First-principles data

crystal & symmetry & case & functional & remark & result \\
\hline
MoTiNbS$_6$ & P3m1, no. 156 & -2% biaxial strain parallel to (0001) & rVV10 & - & strain energy E$_s$ 11.27 meV per atom; average of the two in-plane principal stresses (tension taken as positive) -4.790 GPa \\
MnAl6 & Cmcm & -0.8% uniaxial strain along [010] & PET-OMat-S (machine-learned potential) & - & strain energy E$_s$ 0.471 meV per atom; uniaxial stress σ (positive in tension) -1.209 GPa \\
NiCo$_6$Ti$_5$ & Immm, no. 71 & strained +2.25% in shear between [010] and [100] & EAM (force field) & doubtful: it relaxed to a cell whose proportions differ from the given one's by over 8% & strain energy E$_s$ 2.085 meV per atom; shear stress 2.174 GPa \\
CsBrF$_6$ & R$\bar{3}$m, no. 166 & uniaxial [0001] strain of +3% & PET-MAD-S 1.6+D3(BJ) (machine-learned potential) & - & strain energy E$_s$ 0.820 meV per atom; uniaxial stress σ (positive in tension) 0.480 GPa \\
ZrTe5 & Cmcm & -1.5% uniaxial strain along [001] & SCAN+rVV10 & - & strain energy E$_s$ 1.646 meV per atom; uniaxial stress σ (positive in tension) -1.030 GPa \\
Mo$_3$V$_5$ & P4/mmm, no. 123 & uniaxial [001] strain of +2.4% & CHGNet 0.3.0 (machine-learned potential) & - & strain energy E$_s$ 2.829 meV per atom; uniaxial stress σ (positive in tension) 2.757 GPa \\
MgFe$_2$MnN & P4/mmm, no. 123 & -1% biaxial strain parallel to (001) & SOGGA & - & strain energy E$_s$ 2.648 meV per atom; average of the two in-plane principal stresses (tension taken as positive) -3.919 GPa \\
alpha-Na$_2$CO$_3$ & - & -0.5% biaxial strain parallel to (0001) & BEEF-vdW & - & strain energy E$_s$ 0.389 meV per atom; average of the two in-plane principal stresses (tension taken as positive) -0.672 GPa \\
Ag$_2$RuO$_2$F$_4$ & C2/m, no. 12 & (010) in-plane biaxial strain of -3%, no out-of-plane cell relaxation & PET-OMat-S (machine-learned potential) & doubtful: it relaxed to a cell whose proportions differ from the given one's by over 8% & strain energy E$_s$ 1.994 meV per atom; average of the two in-plane principal stresses (tension taken as positive) -0.627 GPa \\
Pb5SnZnSe7 & R3m & +1% uniaxial strain along [0001] & BEEF-vdW & - & strain energy E$_s$ 0.117 meV per atom; uniaxial stress σ (positive in tension) 0.164 GPa \\
ZnNi$_2$Ti$_3$ & P4/mmm, no. 123 & strained +1.5% in shear between [001] and [110] & PET-OMat-S (machine-learned potential) & - & strain energy E$_s$ 0.553 meV per atom; shear stress 0.824 GPa \\
Pb4Sn3S6Se & Cm & +2% uniaxial strain along [010], other dimensions held & HSE & - & strain energy E$_s$ 2.540 meV per atom; uniaxial stress σ (positive in tension) 1.640 GPa \\
Li2SiO3 & Cmc21 & +2.4% uniaxial strain along [010] & AM05 & - & strain energy E$_s$ 1.939 meV per atom; uniaxial stress σ (positive in tension) 2.305 GPa \\
Ba2InP2 & Cmc21 & +1.5% biaxial strain in the (001) plane & r²SCAN & - & strain energy E$_s$ 2.484 meV per atom; average of the two in-plane principal stresses (tension taken as positive) 0.834 GPa \\
Pd$_3$AuY$_2$ & P4mm, no. 99 & uniaxial [100] strain of +0.5% & HISS & - & strain energy E$_s$ 0.081 meV per atom; uniaxial stress σ (positive in tension) 0.300 GPa \\
Na2ZrSeO6 & R-3 & +1% biaxial strain in the (0001) plane & GGA-PBEsol & - & strain energy E$_s$ 1.815 meV per atom; average of the two in-plane principal stresses (tension taken as positive) 2.920 GPa \\